{"formula": "an SnS-type monolayer of SnSe", "case": "at +4% strain along the armchair axis with the other axis held, relaxed from a polar start", "xc": "HSE06 on r2SCAN+rVV10 geometries", "remark": "not checked against measurements", "in-plane electric polarisation (P_2D) [pC/m]": 351, "mean effective charge of a metal cation over its polar off-centre shift [e]": 4.5}
{"formula": "ML NbOBr2 (structure type: NbOI2)", "case": "+2% equibiaxial strain, relaxation seeded with a polar structure", "xc": "PBEsol in Quantum ESPRESSO on VASP's geometries", "remark": "not checked against measurements", "in-plane electric polarisation (P_2D) [pC/m]": 181}
{"formula": "ML GeS (structure type: SnS)", "case": "-1% equibiaxial strain, relaxation seeded with a polar structure", "xc": "HSE06 on r2SCAN+rVV10 geometries", "remark": "not checked against measurements", "in-plane electric polarisation (P_2D) [pC/m]": 551, "mean effective charge of a metal cation over its polar off-centre shift [e]": 4.1}